Simulation summary

Calculations on the initial uptake of bis(cyclopentadienyl)ruthenium after the inhibitor trimethoxy(propyl)silane (100 Pa; a layer with a one-molecule gap in each cell wherever it stays) on TiN(100) (bare) vs. a-Si3N4 (NH2: 4.3 nm⁻², NH: 4.3 nm⁻²) (precursor at 10 Pa) with transition-state theory on optB88-vdW//r²SCAN+rVV10 (no better than guessing on published processes) (remark: r2SCAN+rVV10 missed its lab check on sticking probabilities; first steps on ideal surfaces, not a film's selectivity; one patch of a glass that a learned potential made; the slab has a lower form; this approach missed its lab check on selectivity) yield a log10 of the uptake rate ratio, TiN(100) versus Si3N4, 150 °C of 21.4.